Computed values

- AlH2(N(CH3)2) adsorbed on Al-terminated D023-ZrAl3(110): detailed balance with unit sticking on RPBE//rev-vdW-DF2 (remark: the same calculation in rev-vdW-DF2 missed its lab check on binding energies) log10 of the desorption rate constant in s⁻¹ (200 °C) 1.1, log10 of the desorption rate constant in s⁻¹ (300 °C) 4.0, log10 of the desorption rate constant in s⁻¹ (400 °C) 6.1
- three-N-backbonded Ga dangling bond plus NH₂ near the interface between Si₃N₄ and the polar faces of GaN, Si₃N₄/GaN interface 1, gallium-polar (0001) orientation of the GaN, 0.6 Å into the GaN: r2SCAN (remark: one site in one model; shallow levels aren't counted; a lower structure may be missing; its depth differs with its charge) stable charge across the gap of GaN 0.00 e
- clean NiSi(010) (Pnma setting, b the shortest axis), C atom (bonded to 2 H, C and Zn, and to Ni of the surface) of intact adsorbed ZnEt2, 0.44 nm⁻² coverage: r2SCAN on r2SCAN+rVV10 geometries (remark: the thin slab distorts; the surface is metastable, as it has a lower form; at best metastable, as a reacted form is lower) Bader charge of C (ground state) -0.33 e, Bader charge of C (with the core hole, counting its charge) -1.16 e, adsorbate's gain of Bader electrons with the core hole (which overstates the charge transfer) 0.59
- F-adsorbed GaAs(110) (θ = 1.5 F/nm², initially adsorbate-free surface), surface area of 1.35 nm² per cell: r2SCAN+rVV10 (remark: a rebuilt layer, which a real surface needn't reach; from a provisional projection) mean ICOHP of the intact back bonds to As before the modification (surface Ga bonded to 1 F of the added atoms) -5.55 eV, mean ICOHP of the intact back bonds to As after the modification (surface Ga bonded to 1 F of the added atoms) -5.69 eV
- bare Ru(0001) surface, O atom (bonded to C; one of 3 alike) of intact adsorbed Cr(CO)6, 0.99 nm⁻² coverage: r2SCAN on r2SCAN+rVV10 geometries (remark: at best metastable, as a reacted form is lower; a charge-transfer final state, so the main line may lie higher) Bader charge of O (with the core hole, counting its charge) -0.71 e, adsorbate's gain of Bader electrons with the core hole (which overstates the charge transfer) 0.86
- Ni₂Al₃ (P-3m1), Arᵢ diffusion, top of the in-plane migration barrier, (001) plane, Ar in a 8Al+4Ni environment, host Al off-lattice: r2SCAN vibrational energy ħω of Ar in the fixed host (lower of two modes across the path) 25 meV, vibrational energy ħω of Ar in the fixed host (higher of two modes across the path) 32 meV
- Ge (Fd-3m), interstitial Li at the Lomer edge dislocation, Burgers vector 1/2⟨110⟩, line along ⟨110⟩, glide plane (001), core structure: 5/7 ring, one defect per 16.1 Å of line: HSE06 on r2SCAN geometries (remark: not checked against measurements; an electronic state is unsure; the crystal between the cell's cores is strongly sheared) most stable charge state (at the core, Fermi level 12% of the way up the gap) 1 e, most stable charge state (in the bulk, Fermi level 12% of the way up the gap) 1 e
- ordered GeSe₀.₇₅S₀.₂₅ (P-1), Ta replacing Ge (Ta_Ge), ordered alloy, Wyckoff position 2i with 1 S and 2 Se neighbors at an average distance of 2.53 Å: DD-RSH-CAM zero phonon line (hole capture at charge 0) 0.72 eV, relaxation energy (hole capture at charge 0) 0.24 eV, mean phonon energy (hole capture at charge 0) 16 meV, classical barrier to nonradiative capture (hole capture at charge 0) 0.24 eV, emission peak if radiative (hole capture at charge 0) 0.48 eV, emission width at 300 K (hole capture at charge 0) 0.27 eV
- encounter complex of Al(CH₃)₂Cl and (CH₃)₂NNH₂ in the gas-phase protolysis yielding Al(CH₃N(CH₃)NH)(CH₃)Cl and CH₄, spin multiplicity 1: ωB97X-D3(BJ) entropy at 298 K and 1 bar relative to the separated reactants -188.3 J/(mol K), total Hirshfeld charge on the first reactant's atoms -0.32 e
- amorphous SiO₂ with an areal OH density of 4.1 groups/nm², reaction O-H* + O-Co(iPr-amd)* → (O)2Co* + HiPr-amd (later ligand exchange; following O-H* + Co(iPr-amd)2 → O-Co(iPr-amd)* + HiPr-amd; the grafted Co is bonded to one O of the surface; iPr-amd = N,N'-diisopropylacetamidinato), A = 1.45 nm² per surface cell: rev-vdW-DF2//r2SCAN+rVV10 (remark: not checked against measurements; its electronic state is in doubt; one patch of a glass that a learned potential made; the initial surface has a lower form; the reference surface isn't in its lowest form) reaction energy (to the separated products, at the best site found) 1.26 eV
- the reaction SiH2Cl2* → SiHCl2* + H* on Co/Si-terminated CoSi(100) precovered with 3.2 Me-amd per nm², 1.56 nm² cell, Me-amd: N,N'-dimethylacetamidinate: r2SCAN+rVV10//rev-vdW-DF2 (remark: not checked against measurements; it may split as it lands; the layer rearranges into a lower form than its reference; the layer has a lower arrangement that the search missed; the slab's lower magnetic state isn't used) reaction energy (each species adsorbed separately) -0.73 eV
- baddeleyite (ZrO₂), Ge replacing Zr complexed with Nb replacing Zr (Ge_Zr–Nb_Zr), q = -2, S = 1/2, approximately C1 symmetry: HSE06 net spin on all the Ge atoms 0.00 electrons, net spin on all the Nb atoms 0.76 electrons, net spin on all the O atoms 0.19 electrons, net spin on all the Zr atoms 0.05 electrons
- orthorhombic Hf₀.₅Zr₀.₅O₂(100)/amorphous SiO₂ stack, O atom (bonded to 1 Zr at 2.05 Å, 2 Hf at 2.08 to 2.20 Å and 1 La at 2.73 Å; bonded to the added La; 2.8 Å into the orthorhombic Hf0.5Zr0.5O2 from the interface) at an O vacancy with 2 La in place of Zr and Hf beside it (charge 0; 0.8 Å into the orthorhombic Hf0.5Zr0.5O2 from the interface) in a stack: HSE06 ΔSCF (remark: atoms' shifts narrowly missed their lab check; one small model of the interface; the alloy is an ordered stand-in) core-level O 1s binding-energy shift (relative to the same atom without the defect) -0.51 eV
- 4H-SiC, vanadium replacing Si, lowest formation energy configuration for each q: HSE06 (remark: not checked against measurements) change in formation energy at a hydrostatic volume change of -1.5% (charge -1, Fermi level at the valence band top) 137 meV, change in formation energy at a hydrostatic volume change of +1.5% (charge -1, Fermi level at the valence band top) -135 meV, change in formation energy at -2% biaxial strain in the (001) plane (charge -1, Fermi level at the valence band top) 284 meV, change in formation energy at +2% biaxial strain in the (001) plane (charge -1, Fermi level at the valence band top) -479 meV, change in formation energy at -1% strain under uniaxial stress along [100] in the most favourable orientation (charge -1, Fermi level at the valence band top) 4 meV, change in formation energy at +1% strain under uniaxial stress along [100] in the most favourable orientation (charge -1, Fermi level at the valence band top) -114 meV
- wurtzite GaN (P63mc), Zr on Ga's site, charge +1: HSE06 (partly with r2SCAN force constants) + T-matrix (remark: not checked against measurements; the defect's scattering is probably a little low; a charged defect's resonance can depend on the cell's size; from a small supercell, whose images affect the defect strongly) lowest resonant phonon-scattering frequency (sharp or broad, from the scattering phase shifts) 3.8 THz
- WF₅⁻ + NH₂ channel of dissociative attachment to WF₅(NH₂) in the gas phase: CCSD(T)//ωB97X-D3(BJ) (remark: not checked against measurements) thermochemical threshold energy at 0 K 0.98 eV
- H_O (one H on an O site) in amorphous In-W-Zn oxide with In:W:Zn = 3:1:2, defect charge +1, In–H bond of 1.75 Å, H to nearest O 2.61 Å: r2SCAN (remark: a learned potential made the glass; this method's wavenumbers just missed their lab check) highest harmonic wavenumber of H 1648 cm-1, Bader charge of H -0.39 e
- Al₂O₃ on (0001) Al₀.₂₅Ga₀.₇₅N, O atom (bonded to 2 Al at 1.70 to 1.72 Å with an angle of 119°; 2.4 Å from the defect's centre; 5.2 Å into the amorphous Al2O3 from the interface at the Ga face (0001) of Al0.25Ga0.75N) at interstitial H (charge -1; 3.4 Å into the amorphous Al2O3 from the interface at the Ga face (0001) of Al0.25Ga0.75N) in a stack: HSE06 ΔSCF (remark: atoms' shifts narrowly missed their lab check; one small model of the interface; the glass has partly ordered) core-level O 1s binding-energy shift (relative to the same atom without the defect) -0.35 eV
- Nb₄N₃ (I4/mmm), Zr diffusion by exchange with a vacancy, replacing niobium, with a niobium-site vacancy as its partner: PBEsol on r2SCAN geometries (remark: not checked against measurements; activation energies built on it missed their lab check) migration barrier (within the (001) plane) 3.89 eV, upper bound on the migration barrier (in all three dimensions) 4.58 eV, top of the highest hop in which the guest moves (above the lowest guest-vacancy pair) 2.94 eV
- Ir(C₂H₄)₂(acetylacetonato) complex on Ir(211) pre-dosed with 2.2 B per nm², 1.82 nm² cell, acac: acetylacetonate: rev-vdW-DF2 (remark: this method missed its lab check on clean surfaces; it may split as it lands) adsorption energy (negative if bound) -3.14 eV, change in adsorption energy from the clean surface (positive if weaker) 0.06 eV
- perovskite BaTiO3 with 2 Y for Ba and 2 Al for Ti in 8 formula units, one quasi-random cell, stress-free, space group Cm: DD-PBE0 on r2SCAN+rVV10 geometries (remark: not checked against measurements) computed band gap 3.78 eV
- c-In₂O₃, Zn replacing In complexed with a vacancy on the In sublattice (Zn_In–V_In), first In site 6-coordinate by O, mean 2.18 Å, second In site 6-coordinate by O, mean 2.19 Å, spin-only moments 4 μB (charge +2) and 3 μB (charge +1): DD-r2SCAN (remark: the same atoms are lower as another defect; the spin is unsure; the host also self-traps holes; such values missed their lab check) vertical photoionization energy (hole release from charge +2) 2.16 eV
- amorphous In-Ga-Zn oxide (In:Ga:Zn = 1:3:2), metal with a share of the trapped electrons at an O vacancy (charge 0): LAK ΔSCF on r2SCAN geometries (remark: not checked against measurements; a learned potential made the glass; some sites include a lasting rearrangement of the glass) core-level Zn 2p binding-energy shift (relative to its element's mean in the defect-free film, mean over 7 sites where that is Zn) -0.08 eV, core-level Zn 2p binding-energy shift (relative to its element's mean in the defect-free film, lowest of 7 sites where that is Zn) -0.42 eV, core-level Zn 2p binding-energy shift (relative to its element's mean in the defect-free film, highest of 7 sites where that is Zn) 0.22 eV, scatter (1σ) of the core-level Zn 2p binding-energy shift (over 7 sites where that is Zn) 0.23 eV
- amorphous In-Ga-Zn oxide (In:Ga:Zn = 4:1:1), Zn atom (neighbours O at 1.91, 1.91 and 2.06 Å; H at 1.64 Å; nearest metal Ga at 3.01 Å; 1.64 Å from the defect) at an O vacancy with one H 2.6 Å away (charge -1; as H on metal; the missing O was bonded to 3 In and 1 Zn; the metals nearest to the vacant site are Ga at 1.7 Å, In at 1.7 Å, In at 2.5 Å, In at 2.9 Å and Zn at 3.2 Å): HSE06 ΔSCF on r2SCAN geometries (remark: not checked against measurements; a learned potential made the glass; metals trap two of the electrons, and in HSE06 such forms are almost never as stable as charge +1; without the cell's charged background, about 0.2 eV higher per unit of positive charge) core-level Zn 2p binding-energy shift (relative to its element's mean in the defect-free film) -0.37 eV
- reaction Cu(hfac)(cod)* → Cu(cod)* + hfac* on Al-terminated θ-CuAl2(001) precovered with 21.9 Cu per nm², 1.83 nm² cell, cod: 1,5-cyclooctadiene, hfac: hexafluoroacetylacetonate: rev-vdW-DF2 (remark: this method missed its lab check on clean surfaces' barriers; the saddle has no imaginary mode on a rigid slab; the surface itself rearranges; counts from the reactant's rearranged layer; the layer is metastable; an earlier saddle may be higher) energy of the transition state relative to the gas-phase reactant -1.98 eV
- a Si vacancy near the interface of HfO2 on Si(001), 1.7 Å into the Si from interface 1, the upper (001) face of Si against HfO2, at a site bonded to 4 Si: r2SCAN (remark: one site in one model; one charge is only metastable; the defect moves or rebonds away from this site; includes a wider rearrangement of the stack; the carrier is trapped on other atoms nearby; the same calculation in HSE06 missed its lab check) transition level above valence band of Si (-1/-2) 1.12 eV
- gas-phase reaction W(NH₂)₃Cl₃ + NH₃ → W(NH₂)₄Cl₂ + HCl: PW6B95-D3(BJ)//ωB97X-D3(BJ) (remark: the same calculation in ωB97M-V missed its lab check on transition metals' reaction enthalpies) reaction enthalpy at 298 K 56.1 kJ/mol
- a-In-Ga-O (cation ratio In:Ga = 1:2), O atom (bonded to 1 In and 3 Ga; to 1 In and 2 Ga without the defect; 3.77 Å from the defect) at interstitial H (charge -1; as a hydroxyl; nearest metals Ga at 2.3 Å, In at 2.5 Å, In at 2.5 Å, In at 2.8 Å and Ga at 3.1 Å): r2SCAN (remark: not checked against measurements; a learned potential made the glass; metals trap two of the electrons, and in HSE06 such forms are almost never as stable as charge +1; includes a lasting rearrangement of the glass; without the cell's charged background, about 0.2 eV higher per unit of positive charge; with the core hole its sign may differ) initial-state O 1s binding-energy shift (relative to its element's mean in the defect-free film) 0.38 eV, initial-state O 1s binding-energy shift (relative to the same atom without the defect) 0.55 eV
- tetragonal SrTiO3 (I4/mcm), Pd on Ti's site, net spin 0 μB at charge 0 and 1 μB at charge -1: DD-r2SCAN (remark: depends on the cell's size; may include a distortion of the host itself; such values missed their lab check) vertical emission energy if radiative (electron capture at charge 0) 0.10 eV, vertical photoionization energy (electron release from charge -1) 2.54 eV, vertical emission energy if radiative (hole capture at charge -1) 1.21 eV, vertical photoionization energy (hole release from charge 0) 3.66 eV
- anatase TiO₂ (I4₁/amd), N replacing O (N_O), net magnetization 1 μB (q = +6), 0 μB (q = +5), metastable geometry for q = +5: HSE06 + one-dimensional multiphonon theory (remark: it has rearranged away from the named sites; one charge is never the lowest (negative U); an unsure charge correction; from an extrapolated curve; other routes probably dominate; such values missed their lab check badly, and real capture can be far faster) direct multiphonon capture cross-section at 300 K (electron capture at charge +6) 4.6e-15 cm², direct multiphonon capture cross-section at 150 K (electron capture at charge +6) 1e-14 cm², direct multiphonon capture cross-section at 450 K (electron capture at charge +6) 2.7e-15 cm², direct multiphonon capture coefficient at 300 K (electron capture at charge +6) 5.7e-08 cm³/s, activation energy of the capture cross-section near 300 K (electron capture at charge +6) -0.03 eV
- amorphous In-Ga-Zn oxide (In:Ga:Zn = 3:1:1), O atom (bonded to 4 In; 3.27 Å from the defect) at interstitial H (charge -1; as H on metal; nearest metals In at 1.8 Å, In at 2.2 Å, In at 2.8 Å, Ga at 3.6 Å and In at 3.6 Å): LAK on r2SCAN geometries (remark: such values missed their lab check; a learned potential made the glass; the structure isn't a minimum in HSE06; usually not the lowest form at this charge; includes a lasting rearrangement of the glass) quadrupole coupling C_Q of ¹⁷O -1.91 MHz
- Si–Ge bond oxidation in SiH₂(GeH₃)-GeH₃ (SiGe model cluster) by aqueous HO₂⁻, 2 more waters included explicitly, 1 mol dm⁻³ etchant, oxidation proceeds stepwise: ωB97M-V/SMD//B3LYP-D4 (remark: this method missed its lab check) Gibbs energy of the reactant complex relative to the separated reactants (25 °C) 31.0 kJ/mol, Gibbs energy of the first transition state relative to the separated reactants (Si-O forms, 25 °C) 32.5 kJ/mol, Gibbs energy of the intermediate relative to the separated reactants (adduct, 25 °C) 19.5 kJ/mol, Gibbs energy of the second transition state relative to the separated reactants (Ge-O forms, Si-Ge breaks, O-O breaks and H transfer, 25 °C) 54.0 kJ/mol, Gibbs energy of the product complex relative to the separated reactants (25 °C) -404.6 kJ/mol